Simulation summary

We ran r2SCAN on the (01-18) surface of Fe4CoIn2 [R-3m] and found that its γ_surf is 1.40 J/m2.
We ran r2SCAN on a NaAu2Si(211) slab [Pnma] (remark: perhaps lowered by a distortion) and found that its γ_surf is 0.58 J/m2.
When a Ba2GaGeP(10-2) slab [P2_1/m] is calculated with r2SCAN, the γ_surf is 0.43 J/m2.
We ran r2SCAN on an orthorhombic IrSi(011) slab and found that its γ_surf is 1.67 J/m2.
We ran r2SCAN on a Pt9Ag17As(10-14) slab [R3m] and found that its γ_surf is 1.23 J/m2.
When a hcp Zn(0001) slab [P6_3/mmc] is calculated with r2SCAN+rVV10, the γ_surf is 0.59 J/m2. Experimentally, it has a surface energy of 0.4 J/m² (single crystal, (0001) face, 298 K, approximate value, cleavage).
We ran r2SCAN on a Tm3HfN4(201) slab [Cmmm] and found that its γ_surf is 1.38 J/m2.
When a Sb4As2Se3(001) slab [C2/m] is calculated with r2SCAN+rVV10 (remark: perhaps lowered by a distortion), the γ_surf is 0.27 J/m2.
When the (100) surface of NbPt8 [I4/mmm] is calculated with r2SCAN, the γ_surf is 2.21 J/m2.
We ran r2SCAN on a CaHfO3(11-20) slab [R3c] and found that its γ_surf is 1.44 J/m2.
We ran r2SCAN on an Y6Co2Hg(100) slab [Immm] and found that its γ_surf is 1.07 J/m2.
We ran r2SCAN on a Sn5Te6(110) slab [C2/m] and found that its γ_surf is 0.20 J/m2.